diamond cubic Si (Fd-3m), interstitial Sc, charge +1, spin 1, about C3v symmetry, nucleus: Si with 4 Si at 2.34 to 2.45 Å and 1 Sc at 2.82 Å, 2.82 Å from the atom with the most spin, mean of 3 alike / DD-PBE0 on HSE06 geometries (remark: the ground state is unsure) / net spin on the atom (in its Voronoi cell): 0.099 electrons
α-quartz SiO₂ (P3₂21), complex of a C-for-O substitution and a Ga-for-Si substitution (C_{O}–Ga_{Si}), charge 0, spin 1/2, about C1 symmetry, nucleus: Si with 4 O at 1.61 to 1.64 Å, 2.91 Å from the atom with the most spin / DD-PBE0 on HSE06 geometries / net spin on the atom (in its Voronoi cell): 0.009 electrons
monoclinic HfO₂ (P2₁/c), complex of a C-for-O substitution and a N-for-O substitution (C_{O}–N_{O}), charge +2, spin 1/2, on the O site with 3 Hf at a mean 2.08 Å and the O site with 3 Hf at a mean 2.08 Å, about C1 symmetry, nucleus: Hf with 6 O at 2.03 to 2.21 Å and 1 N at 2.37 Å, 3.5 Å from the atom with the most spin / HSE06 / net spin on the atom (in its Voronoi cell): 0.018 electrons / net p spin on the atom (in its PAW sphere): 0.001 electrons / net d spin on the atom (in its PAW sphere): 0.015 electrons
3C-SiC (F-43m), Cl on C's site, 3C polytype, charge +2, spin 1/2, about Td symmetry, nucleus: Si with 4 C at 1.87 to 1.90 Å, 3.13 Å from the atom with the most spin, mean of 12 alike / r2SCAN on HSE06 geometries (remark: the cell is far too small for this state) / net spin on the atom (in its Voronoi cell): 0.010 electrons
β-Si₃N₄, Sb-for-N substitution (Sb_{N}), charge -3, spin 1/2, on the N site with 3 Si at a mean 1.74 Å, about C1 symmetry, nucleus: Si with 3 N at 1.78 to 1.84 Å and 1 Sb at 2.49 Å, 2.49 Å from the atom with the most spin / r2SCAN on HSE06 geometries (remark: this charge is never the stable one) / net spin on the atom (in its Voronoi cell): 0.144 electrons
sinoite (Si₂N₂O), Cu-for-Si substitution (Cu_{Si}), charge 0, spin 3/2, about C1 symmetry, nucleus: Si with 1 O at 1.62 Å and 3 N at 1.71 to 1.73 Å, 3.16 Å from the atom with the most spin / HSE06 / net spin on the atom (in its Voronoi cell): 0.002 electrons / net s spin on the atom (in its PAW sphere): -0.002 electrons / net p spin on the atom (in its PAW sphere): -0.003 electrons / net d spin on the atom (in its PAW sphere): 0.004 electrons